Computed values

r2SCAN meta-GGA predicts that calcium scandium zirconium nitride (CaSc3Zr2N6) (C2/m, no. 12) has a volume-normalized absorption cross section of a small nanosphere in water (400–700 nm) of 5.5 μm²/μm³ and a volume-normalized absorption cross section of a small nanosphere in water (700–1350 nm) of 21 μm²/μm³. r2SCAN meta-GGA gives CrMnRu (Imma) a Cr 3d PDOS at EF (states/eV/Cr atom) of 0.75, a Mn 3d PDOS at EF (states/eV/Mn atom) of 0.87 and a Ru 4d PDOS at EF (states/eV/Ru atom) of 0.98.